DFT results

DFT (r2SCAN) run on RuIrO3 (space group P2/m) finished: formation energy = -0.93 eV/atom
r²SCAN+rVV10 run on Ge2SiS6 (space group I-42d) finished: volume = 22.8 Å³/atom
DFT (r2SCAN) run on NiPd4Hg3 (space group P4/mmm) finished: volume = 16.4 Å³/atom
DFT (r2SCAN) run on Ni4AlSi3 (space group Pm) finished: magnetic moment = 0.00 μB/atom
DFT (r2SCAN) run on Ta5Re2Os8Al5 (space group I4/mmm), (102) surface finished: surface energy = 3.42 J/m2
DFT (r2SCAN) run on Ta3Ge (space group P42/n), (120) surface finished: surface energy = 2.45 J/m2
DFT (r2SCAN) run on ordered Sc0.8Al0.2N (space group P3m1) finished: magnetic moment = 0.01 μB/atom
PBEsol+DMFT at 600 K with a fixed double counting, paramagnetic run on Mn3Pd (space group P4/mmm) finished: paramagnet's gap by DMFT = 0.0 eV, largest instantaneous local moment along one axis by DMFT = 3.86 μB, paramagnet's largest lasting local moment along one axis by DMFT = 3.70 μB
r²SCAN+U run on Li2LaCu3Ru2O12 (space group Pn-3) finished: volume = 10.2 Å³/atom
DFT (r2SCAN) run on LaRhB (space group Cmmm) finished: formation energy = -0.71 eV/atom
DFT (r2SCAN) run on HfNi3B2 (space group P6/mmm) finished: shear modulus = 123 GPa, Young's modulus = 315 GPa
DFT (r2SCAN) run on MoFe3Al6Si2 (space group P4/nmm) finished: shear modulus = 126.1 GPa, Young's modulus = 292 GPa
r²SCAN+rVV10 run on GaSn2O3(BO3) (space group P21/c) finished: magnetic moment = 0.00 μB/atom
HSE06+D3 run on Bi2IrSe5 (space group P-1) finished: magnetic moment = 0.00 μB/atom
r²SCAN+DMFT at 600 K run on CaPbCu2F8 (space group P4/mcc), double counting: following, bands: r2scan, kelvin: 600 finished: magnetic ions' share of the states at the poorer edge of the gap by DMFT, taken as 0 if there is no gap or a wide band sets it = 3 %
r²SCAN+rVV10 run on TeS7 (space group P21/c) finished: formation energy = 0.03 eV/atom
r²SCAN+rVV10 run on SrInRuO5 (space group C2/c) finished: largest atomic moment = 1.55 μB, magnetisation = 0.00 T, lead of parallel spins over the best other order = -153 meV per magnetic atom
r²SCAN+rVV10 run on Cr2GeTe3 (space group P63/mmc) finished: volume = 24.1 Å³/atom
DFT (r2SCAN) run on InRuO4 (space group I41md) finished: largest altermagnetic splitting = 0.46 eV, mean altermagnetic splitting = 0.102 eV, lead of the best altermagnetic order over the best other = 16.1 meV per magnetic atom
DFT (r2SCAN) run on Mn4Ni3As4 (space group P-43m) finished: energy given off on taking up N2 = 0.99 eV per molecule, mass that the first step takes up as N2 = 8.1 %
DFT (r2SCAN) run on Hf2TaC2N (space group R-3m) finished: volume = 11.7 Å³/atom
DFT (r2SCAN) run on Sc2FePt (space group Fm-3m) finished: formation energy = -0.64 eV/atom
AFQMC on cohesion (against r²SCAN) run on YAgOTe (space group P4/nmm) finished: correction by AFQMC to the cohesive energy = 0.08 eV per atom
DFT (r2SCAN) run on Cr2FeP3 (space group Pnma) finished: bulk modulus = 102 GPa
DFT (r2SCAN) run on ZrOsSi (space group P-62m), (20-21) face finished: surface energy = 2.32 J/m2
PBEsol+DMFT at 600 K with J = 0.95 eV and a fixed double counting run on Fe3N2S (space group Imm2), j: 0.95, double counting: fixed, bands: pbesol, kelvin: 600 finished: magnetic ions' share of the states at the poorer edge of the gap by DMFT, taken as 0 if there is no gap or a wide band sets it = 0.00 %
DFT (r2SCAN) run on Th2Pt2Cd (space group P4/mbm) finished: formation energy = -1.10 eV/atom
r²SCAN+rVV10 run on Sc2SbS5 (space group P-1) finished: volume = 22.5 Å³/atom
the learned potential PET-MAD, at its own relaxed structure and not DFT's run on La2Rh3C2 (space group P1) finished: volume in a learned potential, at its own relaxed structure = 16.92 Å³ per atom, formation energy in a learned potential, at its own relaxed structures = -0.439 eV per atom, energy above rivals in a learned potential, at its own relaxed structures = 132 meV per atom
r²SCAN+U, by a search for non-collinear orders run on Cu3FeGa4O9 (space group P-6m2) finished: net moment with spins free to turn = 0.00 μB per formula unit
DFT (r2SCAN) run on Sr4Tc5O15 (space group P4/m), (100) face finished: surface energy = 1.24 J/m2
hybrid DFT (HSE06) run on Li6MnO4 (space group P42/nmc) finished: magnetic moment = 0.00 μB/atom